Simulation summary

## Ta2MoTcNi2B4 (Pmm2)
r²SCAN results
compression modulus: 303 GPa

## Ca$_{3}$YO$_{4}$ (calcium yttrium oxide) (R-3m, No. 166)
r²SCAN results
plasma energy (minimum over polarisation directions): 0.50 eV
intermediate-to-maximum principal plasma frequency ratio: 1
flat-surface absorptance averaged over the solar spectrum: 49 %
visible light transmission (VLT) at 10 nm film thickness: 92 %
plasmonic quality factor −ε$_{1}$/ε$_{2}$ at 633 nm: 2.31
R(633 nm): 71 %

## MgCd$_{2}$Sb$_{2}$ (magnesium cadmium antimonide) (P-3m1, No. 164)
r2SCAN+rVV10 results
density: 6.22 g cm⁻³
formation energy with respect to competing phases: 21 meV per atom
cohesive energy (E$_{coh}$): 2.20 eV atom⁻¹
DOS(E$_{F}$): 0.14 per eV per atom

## LaAgTi$_{2}$O$_{6}$ (lanthanum silver titanium oxide) (Cmmm, No. 65), gap: own, wavelength: 589, thickness: 500
r2SCAN with independent particles and r2SCANh's gap, at 589 nm results
refractive index at 589 nm (for photon energies below the direct gap): 2.50
birefringence at 589 nm (if below the direct band gap): 0.024

## diniobium nitride (I4$_{1}$/amd, No. 141), spin-orbit: if heavy
r²SCAN results
lowest principal value of ρ$_{e}$-ph at 300 K from r2SCAN with any correction for spin-orbit interaction: 27.49 μΩ·cm
resistivity anisotropy ρ$_{max}$/ρ$_{min}$ (r2SCAN, with any spin-orbit correction): 1.00
Ziman resistivity ρ$_{e}$-ph at T = 77 K (r²SCAN plus SOC correction, if any): 3.47 μΩ·cm
r2SCAN phonon-limited temperature coefficient of resistivity α at 300 K with any correction for spin-orbit coupling: 0.382 % per K
τ$_{Drude}$ (300 K, r2SCAN, SOC-corrected where applicable): 9.9 fs
r2SCAN plasma energy including any spin-orbit correction: 4.24 eV

## ZnSc$_{8}$Ti$_{9}$N$_{18}$ (zinc scandium titanium nitride) (P-31m, No. 162)
r²SCAN results
density: 4.99 g cm⁻³
formation energy with respect to competing phases: 28 meV per atom
cohesive energy (E$_{coh}$): 6.44 eV atom⁻¹
DOS(E$_{F}$): 0.28 per eV per atom

## LiN$_{6}$Na (Pnma, No. 62)
HSE06, on the structure from r2SCAN+rVV10, of the electrons alone, at long wavelengths results
Δn (HSE06): 0.430
index of refraction calculated with HSE06: 1.546

## chalcopyrite CuAlSe2 (I-42d)
r²SCAN results
calculated band gap: 1.50 eV
experiment: band gap 2.7 eV (chalcopyrite, direct)